Simulation summary

According to rev-vdW-DF2, the band of the Si-N stretch of NH2 bonded to Hf and Si (the lower in wavenumber of 2 such; one mode per cell) at the reacting site after the step N-H* + N-HfCl3* → (N)2HfCl2* + HCl (earlier: HfCl4 binds at N-H and loses Cl as HCl) on β-Si3N4(0001) with 6.0 NH2 and 6.0 NH per nm² (1.5 nm² cell) (remark: the product may have lower forms) has an avg. bond length (stretching bonds) of 1.794 Å.
At the r2SCAN+rVV10 level, the band of the symmetric C-H stretch of CH3 bonded to N (one mode per cell) at the reacting site after the step SiMe3(NMe2) → SiMe3* + NMe2* on Ru(0001), with a quarter layer of O in hcp hollows (2×2) (1.0 nm² cell) (remark: the product may have lower forms) shows an avg. bond length (stretching bonds) of 1.097 Å and a Cartesian harmonic force constant k coupling the two atoms along their bond of 28.5 eV/Å².
According to r2SCAN+rVV10, the band of the Mo-O stretch of O bonded to C and three Mo (mixed with the skeletal bend at Mo bonded to 10 Mo and O; the lower in wavenumber of 2 such; one mode per cell) at the reacting site before the step OMe* → O* + CH3* (earlier: OMe is adsorbed alone) on pristine Mo(110) (1.1 nm² cell) has an avg. bond length (stretching bonds) of 2.209 Å, a Cartesian harmonic force constant k coupling the two atoms along their bond of 4.3 eV/Å² and a relative weight of the specified vibration in the band of 48 %.
According to HSE06-D3(BJ), the band of the O-H stretch of hydrogen-bonded OH bonded to Hf and Si (one mode per cell) at the reacting site before the step O-HfBr3* + H2S → O-HfBr2(SH)* + HBr (earlier: HfBr4 binds at O-H and loses Br as HBr) on Q³ α-cristobalite SiO<sub>2</sub>(101) surface (4.9 SiOH nm⁻²) (1.6 nm² cell) has an avg. bond length (stretching bonds) of 0.972 Å.
At the rev-vdW-DF2 level, the band of the O-H stretch of weakly hydrogen-bonded OH bonded to two Hf (the lower in wavenumber of 2 such; one mode per cell) at the reacting site after the step O-H* + (O)2HfCl2* → (O)3HfCl* + HCl (earlier: HfCl4 binds at O-H and loses Cl as HCl, then the grafted group loses Cl as HCl to another O-H; one surface proton had also moved) on hydroxyl-covered monoclinic HfO<sub>2</sub>(001) with 7.6 bridged OH groups per nm² (1.1 nm² cell) (remark: the product may have lower forms) shows an avg. bond length (stretching bonds) of 0.981 Å.
At the rev-vdW-DF2 level, the band of the Si-H stretch of SiH bonded to Ge and two Si (one mode per cell) at the reacting site after the step SiH3Cl(g) → SiH2Cl* + H* (at the two atoms of one dimer (bare Si and bare Ge)) on bare silicon (001) surface with a 2×1 reconstruction (2.4 nm² cell) (remark: the product may have lower forms) shows an avg. bond length (stretching bonds) of 1.506 Å.
At the r2SCAN+rVV10 level, the band of the antisymmetric C-H stretch of CH3 bonded to N (the lower in wavenumber of 2 such; 2 modes per cell) at the reacting site before the step O-H* + O-SiMe2(NMe2)* → (O)2SiMe2* + HNMe2 (earlier: SiMe2(NMe2)2 binds at O-H and loses NMe2 as HNMe2) on amorphous InGaZnO<sub>4</sub> slab bearing 6.9 OH per square nanometer of surface (1.2 nm² cell) (remark: one small patch, and a learned potential made the glass) shows an avg. bond length (stretching bonds) of 1.098 Å and a Cartesian harmonic force constant k coupling the two atoms along their bond of 28.5 eV/Å².
According to r2SCAN+rVV10, the band of the C-H stretch of CH3 bonded to N (the 3rd highest in wavenumber of 3 such; 6 modes per cell) at the reacting site after the step O-H* + Hf(NMe2)4 → O-Hf(NMe2)3* + HNMe2 on MgO(111) with a bridging OH density of 13.1 nm⁻² (0.9 nm² cell) (remark: the product may have lower forms) has an avg. bond length (stretching bonds) of 1.109 Å and a Cartesian harmonic force constant k coupling the two atoms along their bond of 25.2 eV/Å².